Simulation summary

We ran PBEsol on CdTlRbSe2 (space group C2/m, No. 12) and found that its hole mass (harmonic mean over directions) is 0.972 m_e, its shear modulus (Hill average) is 7.08 GPa, its Young's modulus (Hill average) is 17.97 GPa, its Poisson's ratio (Hill average) is 0.270 and its longitudinal speed of sound in a polycrystal is 1.988 km/s.
When Mg3SbAs5 (space group Cc, No. 9) is calculated with HSE06 (remark: doubtful: it includes the strain energy of another functional's geometry), the energy of formation is -0.34 eV/atom.
When Zr4Mo4SiGe3 (space group Pm) is calculated with r²SCAN, the density of states within about 0.4 eV of the Fermi level is 0.439 states/eV per atom and the energy of mixing from ZrMoSi and ZrMoGe in the Pnma structure is -0.931 meV/atom.
We ran HISS on the point defect Cl(P) (next to 3 Ta and 3 W) in MoW2TaP4 (space group P-6m2, No. 187) (1 in 16) and found that its density of states within about 0.4 eV of the Fermi level is 0.321 states/eV per atom.
When Zr substituting for La in La2Cu2O5 (space group P42/m) (1 in 8) is calculated with PBEsol, the substitution energy is 0.01 eV.
When a neutral Ni-on-Fe antisite in FeRhNi2 (space group P4/mmm) (32-atom cell) is calculated with r²SCAN, the mean outward shift of the defect site's first shell of neighbours is -0.010 Å and the largest shift of a host atom is 0.013 Å.
When the point defect Ni(Pt) (site 1 of 4) in In3Pt7 (space group P-1, No. 2) (1 in 21) is calculated with r²SCAN, the lattice constant a is 4.060 Å, the lattice constant b is 5.711 Å, the lattice constant c is 7.545 Å, the mean distance from the doped site to its 12 nearest neighbours is 2.804 Å and the change in volume per atom is -0.806 %.
When ordered Ag2Te0.5SeS1.5 (space group C2/m, No. 12) is calculated with PET-OMat-S (machine-learned potential), the shear modulus (Hill average) is 19.11 GPa, the Young's modulus (Hill average) is 52.29 GPa, the highest zone-centre vibration of the computed cell is 223.3 cm⁻¹, the Poisson's ratio (Hill average) is 0.368, the longitudinal speed of sound in a polycrystal is 3.747 km/s and the transverse speed of sound in a polycrystal is 1.712 km/s.
We ran r²SCAN on the point defect Sr(Y) (site 2 of 3) in Y5LaN6 (space group C2/m, No. 12) (1 in 20) and found that its lattice constant a is 6.101 Å, its lattice constant b is 10.57 Å, its lattice constant c is 6.102 Å, its mean distance from the doped site to its 6 nearest neighbours is 2.631 Å and its change in volume per atom is 0.913 %.
We ran HISS on the (010) facet of PbAg2Br4 (space group C2/m, No. 12) (11.2 Å film) and found that its electron affinity is 3.64 eV.
We ran HSE06 on the point defect Pd(Ge)⁰ (next to 3 Nb and 6 Pd) in PdNbGe (space group P-62m, No. 189) (27-atom cell, from the pure elements) (remark: doubtful: it includes the strain energy of another functional's geometry) and found that its defect formation energy is 1.10 eV.
We ran PET-OMat-S (machine-learned potential) on ordered In0.75Ga0.25Te0.75Se0.25 (space group Cm, No. 8) and found that its shear modulus (Hill average) is 10.68 GPa, its Young's modulus (Hill average) is 26.86 GPa and its Poisson's ratio (Hill average) is 0.258.